Simulation summary

rVV10 gives CHN5Te3 (space group #9) an average distance from the Te site to its first coordination shell of 2.222 Å. r²SCAN+D3(BJ) predicts that C8H18N2Te4 (space group C2/m) has an average distance from the Te site to its first coordination shell of 2.046 Å. r²SCAN+D3(BJ) predicts that C12H16CdN2Te8 (space group #12) has an average distance from the Te site to its first coordination shell of 1.824 Å. rVV10 gives C6H2Cl2Te4 (space group #14) an average distance from the Te site to its first coordination shell of 1.936 Å. HSE gives Pb2SnZnTe4 (space group Pm) an average distance from the Te site to its first coordination shell of 2.914 Å. GGA-PBEsol gives Fe3Te4 (space group C2/m) (remark: not the ground state) an average distance from the Te site to its first coordination shell of 2.594 Å. r²SCAN+D3(BJ) predicts that BaSbTe2F (space group P21/c) has an average distance from the Te site to its first coordination shell of 2.826 Å. r²SCAN predicts that H2KO3PTe (space group #8) has an average distance from the Te site to its first coordination shell of 2.370 Å. r²SCAN gives Tl4C2Te5Se (space group C2) an average distance from the Te site to its first coordination shell of 2.076 Å. r²SCAN gives AsLiSeTe (space group #8) an average distance from the Te site to its first coordination shell of 2.548 Å.